Simulation summary

| Crystal | Space group | Case | Method | Remark | Enthalpy of formation [eV per atom] |
|---|---|---|---|---|---|
| TaTiO4 | No. 119 | - | r2SCAN | doubtful: it includes the strain energy of another functional's geometry | -3.10 |
| AlGaO3 | No. 155 | R32 ordering, 29% unlike pairs | MACE-MPA-0+D3(BJ) (machine-learned potential) | - | -2.66 |
| Ta4Nb2N3 | Cm | - | r2SCAN | - | -1.06 |
| CoMnLi2P2 | No. 115 | - | PBEsol | - | -0.68 |
| Ta2SnCGe2 | No. 119 | - | PET-OMat-S (machine-learned potential) | - | 0.25 |
| PbPt2Si | No. 26 | - | PBE | - | -0.28 |
| In2CaC2 | No. 10 | - | r2SCAN | - | 0.74 |
| VCd4RbO7 | No. 186 | - | PBE+U | - | -1.57 |
| CoTlAsO4 | No. 15 | - | PBE+U | - | -1.50 |
| TaHf2AlO8 | No. 82 | - | MACE-MPA-0 (machine-learned potential) | - | -3.37 |
| TaSi7C8 | No. 160 | - | PET-MAD-S 1.6 (machine-learned potential) | - | -0.26 |
| MoWSe4 | No. 187 | - | PBE | doubtful: it includes the strain energy of another functional's geometry | -0.59 |
| InGa | Pm-3m | - | r2SCAN | - | 0.12 |
| barium tellurate | No. 216 | - | r2SCAN | doubtful: it includes the strain energy of another functional's geometry | -1.52 |
| HgMg3F8 | No. 12 | - | PBE | - | -2.97 |
| LaKSTe | No. 160 | - | LAK | - | -1.95 |
| HfBaO2 | No. 160 | - | PBEsol | - | -2.36 |
| TiMoN2 | P-3m1 | - | PBEsol+SOC | - | -1.20 |
| Pb8S2Se5Te | No. 6 | - | r2SCAN | doubtful: it includes the strain energy of another functional's geometry | -0.64 |
| PbTiCSn | No. 156 | - | PET-MAD-S 1.6 (machine-learned potential) | doubtful: it includes the strain energy of another functional's geometry | 0.13 |
| NbTaCN | No. 186 | - | LAK | doubtful: it includes the strain energy of another functional's geometry | -0.87 |
| PbPdAg2O4 | No. 119 | - | PBE | - | -0.37 |
| Nb3TaTe8 | No. 10 | - | LDA | doubtful: it includes the strain energy of another functional's geometry | -0.42 |
| B2NAs | No. 187 | - | rev-vdW-DF2 | - | 0.68 |